{"formula": "BaPtGe(110) surface", "sg": "No. 198", "xc": "GGA-PBE", "work function Φ [eV]": 2.3}